Computed values

LaPt2Cd2 (space group No. 139) (on the lattice of LaPt2Sn2) was studied in r2SCAN meta-GGA, where its density of states within about 0.2 eV of the Fermi energy equals 0.617 states/eV per atom, its free-carrier plasma energy averaged over all directions equals 4.823 eV, its ħω_p,ab equals 5.037 eV, its orientation-averaged ρλ product equals 12.73 10⁻¹⁶ Ω m², its product of resistivity and electron mean free path in the ab plane equals 11.60 10⁻¹⁶ Ω m² and its c-axis resistivity–mean free path product equals 15.81 10⁻¹⁶ Ω m².

Within rMS-RPBEl, Hf2As (space group No. 139) is found to have a density of states within about 0.2 eV of the Fermi energy of 0.652 states/eV per atom and a ⟨vF⟩ of 3.932 10⁵ m/s.